DFT results

r²SCAN + spin-orbit coupling predicts that holes in MgZn2S3 (Imm2, no. 44) has a highest power factor over relaxation time (300 K) of 19 ×10¹⁰ W/(m K² s), a highest power factor over relaxation time (600 K) of 53 ×10¹⁰ W/(m K² s) and a highest power factor over relaxation time (900 K) of 86 ×10¹⁰ W/(m K² s).

r²SCAN + spin-orbit coupling predicts that electrons in La2HfN2Se2 (I4/mmm, no. 139) (remark: The undoped crystal's own electrons and holes change the coefficient by 10 μV/K or more up to 10¹⁸ per cm³ at 900 K, and the second set's often at heavier doping and lower temperature too. Those values hang on the gap, and on giving electrons and holes the same relaxation time. r2SCAN usually makes a gap too narrow. HSE06 gives these bands a gap of 1.59 eV) has a highest power factor over relaxation time (with a coefficient of at least 100 microvolt per K, 600 K) of 17 ×10¹⁰ W/(m K² s).

HSE06 + spin-orbit coupling gives electrons in NO3Br (P212121, no. 19) a highest power factor over relaxation time (300 K) of 33 ×10¹⁰ W/(m K² s), a highest power factor over relaxation time (600 K) of 92 ×10¹⁰ W/(m K² s) and a highest power factor over relaxation time (900 K) of 130 ×10¹⁰ W/(m K² s).

r²SCAN + spin-orbit coupling gives electrons in cubic perovskite CsCdCl3 a highest power factor over relaxation time (300 K) of 2.2 ×10¹⁰ W/(m K² s), a highest power factor over relaxation time (600 K) of 6.1 ×10¹⁰ W/(m K² s) and a highest power factor over relaxation time (900 K) of 11 ×10¹⁰ W/(m K² s).

HSE06 + spin-orbit coupling predicts that holes in WMoO6 (Amm2, no. 38) has a highest power factor over relaxation time (300 K) of 32 ×10¹⁰ W/(m K² s), a highest power factor over relaxation time (600 K) of 62 ×10¹⁰ W/(m K² s) and a highest power factor over relaxation time (900 K) of 85 ×10¹⁰ W/(m K² s).

HSE06 + spin-orbit coupling predicts that holes in Cs4CaMg3F12 (R-3m, no. 166) (remark: The holes are so heavy that they may hop rather than move in bands, which the calculation assumes) has a highest power factor over relaxation time (300 K) of 6.7 ×10¹⁰ W/(m K² s), a highest power factor over relaxation time (600 K) of 6.9 ×10¹⁰ W/(m K² s) and a highest power factor over relaxation time (900 K) of 6.7 ×10¹⁰ W/(m K² s).

HSE06 + spin-orbit coupling predicts that holes in Y2MgZrO6 (P21/c, no. 14) has a highest power factor over relaxation time (300 K) of 10 ×10¹⁰ W/(m K² s), a highest power factor over relaxation time (600 K) of 20 ×10¹⁰ W/(m K² s) and a highest power factor over relaxation time (900 K) of 23 ×10¹⁰ W/(m K² s).

r²SCAN + spin-orbit coupling gives electrons in CuGeAsS (R3m) (remark: The undoped crystal's own electrons and holes change the coefficient by 10 μV/K or more up to 10¹⁹ per cm³ at 300 K, up to 10²⁰ at 600 K and up to 10²⁰ at 900 K, and the second set's often at heavier doping and lower temperature too. Those values hang on the overlap, and on giving electrons and holes the same relaxation time. r2SCAN can close a real gap. HSE06 gives these bands a gap of 0.40 eV) a highest power factor over relaxation time (with a coefficient of at least 100 microvolt per K, 300 K) of 10 ×10¹⁰ W/(m K² s), a highest power factor over relaxation time (with a coefficient of at least 100 microvolt per K, 600 K) of 30 ×10¹⁰ W/(m K² s) and a highest power factor over relaxation time (with a coefficient of at least 100 microvolt per K, 900 K) of 58 ×10¹⁰ W/(m K² s).

r²SCAN + spin-orbit coupling gives electrons in Nb2SbO7F (Cmmm, no. 65) a highest power factor over relaxation time (with a coefficient of at least 100 microvolt per K, 300 K) of 14 ×10¹⁰ W/(m K² s).

r²SCAN + spin-orbit coupling gives electrons in Ba(BF4)F (Pmn21, no. 31) a highest power factor over relaxation time (300 K) of 3.7 ×10¹⁰ W/(m K² s), a highest power factor over relaxation time (600 K) of 11 ×10¹⁰ W/(m K² s) and a highest power factor over relaxation time (900 K) of 20 ×10¹⁰ W/(m K² s).

r²SCAN + spin-orbit coupling gives holes in LiTaO3 (P-1, no. 2) a highest power factor over relaxation time (300 K) of 23 ×10¹⁰ W/(m K² s), a highest power factor over relaxation time (600 K) of 37 ×10¹⁰ W/(m K² s) and a highest power factor over relaxation time (900 K) of 43 ×10¹⁰ W/(m K² s).

HSE06 + spin-orbit coupling gives holes in LiH4IO6·H2O (P-1, no. 2) a highest power factor over relaxation time (300 K) of 8.4 ×10¹⁰ W/(m K² s), a highest power factor over relaxation time (600 K) of 12 ×10¹⁰ W/(m K² s) and a highest power factor over relaxation time (900 K) of 13 ×10¹⁰ W/(m K² s).

r²SCAN + spin-orbit coupling predicts that electrons in Hg2CdSeS2 (Cmc21, no. 36) (remark: The undoped crystal's own electrons and holes change the coefficient by 10 μV/K or more up to 10¹⁸ per cm³ at 600 K and up to 10¹⁸ at 900 K, and the second set's often at heavier doping and lower temperature too. Those values hang on the gap, and on giving electrons and holes the same relaxation time. r2SCAN usually makes a gap too narrow. HSE06 gives these bands a gap of 0.79 eV) has a highest power factor over relaxation time (with a coefficient of at least 100 microvolt per K, 900 K) of 4.3 ×10¹⁰ W/(m K² s).

HSE06 + spin-orbit coupling gives holes in BiInS (C2/m, no. 12) a highest power factor over relaxation time (300 K) of 15 ×10¹⁰ W/(m K² s), a highest power factor over relaxation time (600 K) of 30 ×10¹⁰ W/(m K² s) and a highest power factor over relaxation time (900 K) of 40 ×10¹⁰ W/(m K² s).

r²SCAN + spin-orbit coupling gives holes in Cu2MgRh4S8 (R-3m, no. 166) (remark: The undoped crystal's own electrons and holes change the coefficient by 10 μV/K or more up to 10¹⁸ per cm³ at 300 K, up to 10²⁰ at 600 K and up to 10²¹ at 900 K, and the second set's often at heavier doping and lower temperature too. Those values, of which some even have their sign reversed, hang on the gap, and on giving electrons and holes the same relaxation time. r2SCAN usually makes a gap too narrow. HSE06 gives these bands a gap of 0.98 eV) a highest power factor over relaxation time (300 K) of 21 ×10¹⁰ W/(m K² s), a highest power factor over relaxation time (600 K) of 30 ×10¹⁰ W/(m K² s) and a highest power factor over relaxation time (900 K) of 32 ×10¹⁰ W/(m K² s).

HSE06 + spin-orbit coupling gives electrons in C2H6BaN8O4 (C2/c, no. 15) a highest power factor over relaxation time (300 K) of 9.8 ×10¹⁰ W/(m K² s), a highest power factor over relaxation time (600 K) of 13 ×10¹⁰ W/(m K² s) and a highest power factor over relaxation time (900 K) of 13 ×10¹⁰ W/(m K² s).